Simulation summary

[HSE] S₂Se₂SrY₂ (P2), superlattice with a 2 + 2 repeat: Se–neighbour distance averaged over the 4 closest atoms = 2.909 angstrom, S–neighbour distance averaged over the 4 closest atoms = 2.826 angstrom
[GGA-PBEsol] Hg2Ge2SeS (Pmm2), 1 + 1 superlattice (remark: doubtful: the cells may differ in a second way, such as a distortion that only some of them made, so their differences needn't come from the stated change): Se–neighbour distance averaged over the 4 closest atoms = 2.635 angstrom
[r²SCAN] Cu₂HgS₂SbSe₂ (Fmm2), superlattice with a 1 + 1 repeat: Se–neighbour distance averaged over the 4 closest atoms = 2.552 angstrom
[r²SCAN] Au₃GaSe₂Te₂ (Fmm2), superlattice with a 1 + 1 repeat: Se–neighbour distance averaged over the 4 closest atoms = 2.550 angstrom
[r²SCAN] BeCu₂S₂Se₂Si (Pm), superlattice with a 2 + 2 repeat (remark: doubtful: the cells may differ in a second way, such as a distortion that only some of them made, so their differences needn't come from the stated change): Se–neighbour distance averaged over the 4 closest atoms = 2.347 angstrom, S–neighbour distance averaged over the 4 closest atoms = 2.222 angstrom
[r²SCAN] Nb₄SSeTe₄ (P2/m), superlattice with a 2 + 2 repeat: Se–neighbour distance averaged over the 4 closest atoms = 2.677 angstrom, S–neighbour distance averaged over the 4 closest atoms = 2.562 angstrom